First-principles data

r2SCAN meta-GGA run on B2 Cr1 Fe1 (space group Amm2) finished: ΔE_f = -0.35 eV atom⁻¹
r²SCAN+rVV10 run on Cu3 K3 S1 Se2 (space group Pmmn) finished: ΔE_f = -0.78 eV atom⁻¹
r2SCAN meta-GGA run on TlI (thallium monoiodide) (space group Fm3̄m) finished: ΔE_f = -0.76 eV atom⁻¹ [measured: TlI (Cmcm): formation enthalpy = -123.8 kJ/mol, or -0.6416 eV/atom (298 K)]
r2SCAN meta-GGA run on Mg1 Ni4 Tb1 (space group F4̄3m) finished: ΔE_f = -0.35 eV atom⁻¹
r²SCAN+rVV10 run on BaPdAl (space group P4/nmm) finished: ΔE_f = -0.59 eV atom⁻¹
r²SCAN+rVV10 run on NaTl2CoCl6 (space group Fm-3m) finished: ΔE_f = -1.28 eV atom⁻¹
r2SCAN meta-GGA run on Al9 Ba1 Co2 (space group P6/mmm) finished: ΔE_f = -0.42 eV atom⁻¹
r2SCAN meta-GGA run on Cu1 Nb3 Os2 Sn3 (space group Cc) finished: ΔE_f = -0.17 eV atom⁻¹
r2SCAN meta-GGA run on LaPt2Ge2 (space group I4/mmm) finished: ΔE_f = -0.94 eV atom⁻¹
r²SCAN+rVV10 run on K1 Sc1 Te2 (space group R3̄m) finished: ΔE_f = -1.49 eV atom⁻¹
r2SCAN meta-GGA run on Ca2 Nb1 O6 Y1 (space group R3) finished: ΔE_f = -3.39 eV atom⁻¹
r²SCAN+rVV10 run on Tl2Zn3Ga4S12 (space group I-4) finished: ΔE_f = -0.72 eV atom⁻¹
r²SCAN+rVV10 run on Be2(BO3)(OH) (space group P21) finished: ΔE_f = -2.55 eV atom⁻¹
r²SCAN+rVV10 run on F6 Na1 Sc1 Tl2 (space group Fm3̄m) finished: ΔE_f = -3.14 eV atom⁻¹
r2SCAN meta-GGA run on La1 Lu1 Se3 (space group Cmcm) finished: ΔE_f = -2.24 eV atom⁻¹
r2SCAN meta-GGA run on In1 Pd4 (space group I4/m) finished: ΔE_f = -0.41 eV atom⁻¹
r²SCAN+rVV10 run on ordered Mg₀.₅Hg₀.₅O (space group R3̄m) finished: ΔE_f = -1.74 eV atom⁻¹
r2SCAN meta-GGA run on CsCl-type caesium hydride finished: ΔE_f = -0.25 eV atom⁻¹ [measured: CsH (Fm-3m): formation enthalpy = -49.91 kJ/mol]
r2SCAN meta-GGA run on Au1 Ni1 Sb2 (space group Pnnm) finished: ΔE_f = -0.05 eV atom⁻¹
r2SCAN meta-GGA run on Pr1 Pt1 (space group Pnma) finished: ΔE_f = -1.23 eV atom⁻¹ [measured: Pr1 Pt1 (Cmcm): formation enthalpy = -206.9 kJ/mol, or -1.072 eV/atom (298 K, high temperature calorimetry)]
r²SCAN+rVV10 run on Hf2 Pd1 (space group I4/mmm) finished: ΔE_f = -0.52 eV atom⁻¹
r2SCAN meta-GGA run on B4 Ti1 W1 (space group Immm) finished: ΔE_f = -0.66 eV atom⁻¹
r2SCAN meta-GGA run on Sb4 V5 (space group I4/m), NM calculation finished: ΔE_f = -0.17 eV atom⁻¹
r2SCAN meta-GGA run on Sn1 Sr2 (space group P4₂/mnm) finished: ΔE_f = -0.54 eV atom⁻¹
r2SCAN meta-GGA run on Ba3PbNd8Pd4O20 (space group Pnc2) finished: ΔE_f = -2.76 eV atom⁻¹
r²SCAN+rVV10 run on Br2 Cd1 H6 N2 (space group Cmcm) finished: ΔE_f = -0.63 eV atom⁻¹ [measured: Br2 Cd1 H6 N2 (phase not stated): formation enthalpy = -131.5 kcal/mol (298 K)]
r2SCAN meta-GGA run on Si3 V3 W2 (space group P6₃/mcm) finished: ΔE_f = -0.30 eV atom⁻¹
DFT (PBEsol) run on Nb4VSn2Si (space group I4/mcm) finished: ΔE_f = -0.39 eV atom⁻¹
r2SCAN meta-GGA run on B20 PtAl (space group P213), no spin finished: ΔE_f = -1.11 eV atom⁻¹ [measured: PtAl (P213): formation enthalpy = -47.95 kcal/mol (298 K)]
DFT (PBEsol) run on Cu2 La3 Ni2 Zn4 (space group Immm) finished: ΔE_f = -0.28 eV atom⁻¹
DFT (PBE) run on Be2 Co1 (space group I4/mmm) finished: ΔE_f = -0.27 eV atom⁻¹
r2SCAN meta-GGA run on BaLaAl4 (space group P6/mmm) finished: ΔE_f = -0.39 eV atom⁻¹